{"compound": "GaAs", "system": "interstitial H atom (H_i), charge -1, C3v symmetry, atom: the defect's H, with 1 Ga as neighbours", "method": "DFT-r2SCAN", "single-atom (Einstein) wavenumber (stiffest axis, with all other atoms held) [cm-1]": 1506, "single-atom (Einstein) wavenumber (middle axis, with all other atoms held) [cm-1]": 754, "single-atom (Einstein) wavenumber (softest axis, with all other atoms held) [cm-1]": 753}
{"compound": "baddeleyite-type HfO2", "system": "Si–C complex (Si_Hf–C_O), charge +4, at a 3-fold site of O, C1 symmetry, atom: the defect's Si, with 4 O and 1 C as neighbours", "method": "DFT-r2SCAN", "single-atom (Einstein) wavenumber (stiffest axis, with all other atoms held) [cm-1]": 643, "single-atom (Einstein) wavenumber (middle axis, with all other atoms held) [cm-1]": 533, "single-atom (Einstein) wavenumber (softest axis, with all other atoms held) [cm-1]": 476}
{"compound": "α-quartz SiO2", "space_group": "P3221", "system": "C on Si's site next to interstitial O, charge 0, C1 symmetry, atom: the defect's O, with 1 C and 1 O as neighbours", "method": "DFT-r2SCAN", "single-atom (Einstein) wavenumber (stiffest axis, with all other atoms held) [cm-1]": 807, "single-atom (Einstein) wavenumber (middle axis, with all other atoms held) [cm-1]": 721, "single-atom (Einstein) wavenumber (softest axis, with all other atoms held) [cm-1]": 380}
{"compound": "sinoite (Si2N2O)", "system": "H–vacancy complex (H_i–V_N), charge -2, C1 symmetry, atom: the defect's H, with 1 Si as neighbours", "method": "DFT-r2SCAN", "single-atom (Einstein) wavenumber (stiffest axis, with all other atoms held) [cm-1]": 1773, "single-atom (Einstein) wavenumber (middle axis, with all other atoms held) [cm-1]": 1029, "single-atom (Einstein) wavenumber (softest axis, with all other atoms held) [cm-1]": 912}
{"compound": "α-Al2O3", "system": "Si substitutional on Al (Si_Al), charge +1, C3 symmetry, atom: the defect's Si, with 6 O as neighbours", "method": "RPBE at r2SCAN's lattice", "single-atom (Einstein) wavenumber (stiffest axis, with all other atoms held) [cm-1]": 524}
{"compound": "4H-SiC", "system": "C–C complex (C_i–C_i), 4H polytype, charge 0, Cs symmetry, atom: the other of the defect's two C, with 2 C and 2 Si as neighbours", "method": "DFT-r2SCAN", "single-atom (Einstein) wavenumber (stiffest axis, with all other atoms held) [cm-1]": 1201, "single-atom (Einstein) wavenumber (middle axis, with all other atoms held) [cm-1]": 1104, "single-atom (Einstein) wavenumber (softest axis, with all other atoms held) [cm-1]": 491}
{"compound": "wurtzite ZnO", "space_group": "P63mc", "system": "Mg on Zn's site, charge 0, C3v symmetry, atom: the defect's Mg, with 4 O as neighbours", "method": "DFT-r2SCAN", "single-atom (Einstein) wavenumber (stiffest axis, with all other atoms held) [cm-1]": 402, "single-atom (Einstein) wavenumber (middle axis, with all other atoms held) [cm-1]": 401, "single-atom (Einstein) wavenumber (softest axis, with all other atoms held) [cm-1]": 383}
{"compound": "Si", "system": "F–Zn complex (F_i–Zn_Si), charge 0, Cs symmetry, atom: the defect's F, with 1 Si and 1 Zn as neighbours", "method": "DFT-r2SCAN", "single-atom (Einstein) wavenumber (stiffest axis, with all other atoms held) [cm-1]": 633, "single-atom (Einstein) wavenumber (middle axis, with all other atoms held) [cm-1]": 162, "single-atom (Einstein) wavenumber (softest axis, with all other atoms held) [cm-1]": 119}
{"compound": "beta-Si3N4", "space_group": "P63/m", "system": "O on N's site next to P on Si's site, charge -2, C1 symmetry, atom: the defect's O, with 2 Si as neighbours", "method": "PBEsol at r2SCAN's lattice", "single-atom (Einstein) wavenumber (stiffest axis, with all other atoms held) [cm-1]": 882}
{"compound": "InGaZnO4", "space_group": "P2/m", "system": "Si on Ga's site next to interstitial O, Ga and Zn ordered in rows, charge -1, C1 symmetry, atom: the defect's Si, with 5 O as neighbours", "method": "DFT-r2SCAN", "single-atom (Einstein) wavenumber (stiffest axis, with all other atoms held) [cm-1]": 649, "single-atom (Einstein) wavenumber (middle axis, with all other atoms held) [cm-1]": 563, "single-atom (Einstein) wavenumber (softest axis, with all other atoms held) [cm-1]": 497}
{"compound": "zinc-blende CdTe", "space_group": "F-43m", "system": "interstitial H, charge -1, C2v symmetry, atom: the defect's H, with 2 Cd as neighbours", "method": "DFT-r2SCAN", "single-atom (Einstein) wavenumber (stiffest axis, with all other atoms held) [cm-1]": 1123, "single-atom (Einstein) wavenumber (middle axis, with all other atoms held) [cm-1]": 886, "single-atom (Einstein) wavenumber (softest axis, with all other atoms held) [cm-1]": 559}
{"compound": "C", "space_group": "Fd-3m, No. 227", "system": "H–C complex (H_i–C_i), charge -1, Cs symmetry, atom: the defect's H, with 1 C as neighbours", "method": "DFT-r2SCAN", "single-atom (Einstein) wavenumber (stiffest axis, with all other atoms held) [cm-1]": 3685, "single-atom (Einstein) wavenumber (middle axis, with all other atoms held) [cm-1]": 1756, "single-atom (Einstein) wavenumber (softest axis, with all other atoms held) [cm-1]": 1679}
{"compound": "monoclinic Ga2O3", "system": "Ti–C complex (Ti_Ga–C_O), charge +1, at a 3-fold site of O and a 6-fold site of Ga, Cs symmetry, atom: the defect's C, with 1 O, 2 Ga and 1 Ti as neighbours", "method": "PBEsol at r2SCAN's lattice", "single-atom (Einstein) wavenumber (stiffest axis, with all other atoms held) [cm-1]": 722}